Computed values

- K2Mg3S4 (P2/c): r2SCAN+rVV10 electron mass (along b) 0.30 m_e, electron mass (along c) 0.32 m_e, electron mass (normal to the bc plane) 0.35 m_e
- Al2GeNiO6 (R3, No. 146): r2SCAN+U shifted to the HSE06 gap onset of direct absorption at 1 per μm 5.56 eV, calculated onset above band gap 0.09 eV, onset of direct absorption at 10 per μm 6.14 eV, direct absorption at 589 nm 0.00 per μm, efficiency of an ideal solar cell 0.5 μm thick by direct absorption 0.0 %
- Ba2MnSe4 (Pnma, No. 62): r2SCAN+rVV10 mean Bader charge (Ba) 1.47 e, mean Bader charge (Mn) 1.01 e, mean Bader charge (Se) -0.99 e
- CaGa2IrRh (P4/nmm, No. 129): r²SCAN absorption of a small sphere in water (400 to 700 nm) 17 μm²/μm³, absorption of a small sphere in water (700 to 1350 nm) 4.9 μm²/μm³
- Fe2I8In (Cm, No. 8): r2SCAN+U+rVV10 nearest neighbours (Fe–I) 2.50 Å, nearest neighbours (In–I) 2.86 Å
- Cl3IK4 (Cmmm, No. 65): r2SCAN+rVV10 hole mass (along c) 0.65 m_e
- F24Fe3Pb8 (P-1, No. 2): r2SCAN+U Curie Weiss temperature -93 K
- Ni5Pt6P (Immm): r²SCAN nearest neighbours (Pt–P) 2.49 Å, nearest neighbours (Ni–Pt) 2.51 Å, nearest neighbours (Ni–Ni) 2.65 Å
- C16H16N2O2S2 (C2/c, No. 15): r2SCAN+rVV10 shifted to the HSE06 gap onset of direct absorption at 1 per μm 4.83 eV, calculated onset above band gap 0.02 eV, onset of direct absorption at 10 per μm 4.85 eV, direct absorption at 589 nm 0.00 per μm, efficiency of an ideal solar cell 0.5 μm thick by direct absorption 0.0 %
- zinc nitrate (Zn(NO3)2) (R3, No. 146): r2SCAN+rVV10 electrons per atom (filled shells, Zn 3d) 10, band centre from the valence band top (filled shells, Zn 3d) -4.85 eV, electrons per atom (filled shells, N 2p) 1.8, band centre from the valence band top (filled shells, N 2p) -8.22 eV, electrons per atom (filled shells, O 2p) 4.5, band centre from the valence band top (filled shells, O 2p) -3.61 eV
- ScFeSi2 (Cmce): r²SCAN elastic constant (C44) 105 GPa, elastic constant (C55) 92.6 GPa, elastic constant (C66) 77.9 GPa
- Sr3Pd7Au2 (R-3m): r²SCAN electrons per atom (filled shells, Pd 4d) 9.5, band centre from the Fermi level (filled shells, Pd 4d) -2.39 eV, electrons per atom (filled shells, Au 5d) 9.8, band centre from the Fermi level (filled shells, Au 5d) -4.24 eV
- BaSn2Te3 (C2/c): r2SCAN+rVV10 elastic constant (C44) 1.1 GPa, elastic constant (C55) 35.6 GPa, elastic constant (C66) 5.8 GPa, elastic constant (C15) -16.7 GPa, elastic constant (C25) 1.8 GPa, elastic constant (C35) 18.0 GPa
- RbTeS3 (P-1): r2SCAN+rVV10 calculated least direct gap slope with log volume 2.42 eV, hydrostatic bulk modulus 12.1 GPa
- Br6NdPbTl (P-31c, No. 163): r2SCAN+rVV10 volume 38 Å³ per atom
- C16H12Cl2O2S (P-1, No. 2): r2SCAN+rVV10 field gradient Vzz (S) -19.4 ×10²¹ V/m², field gradient's asymmetry (S) 0.18, quadrupole coupling size (S) 32.6 MHz, highest NQR line (S) 16.4 MHz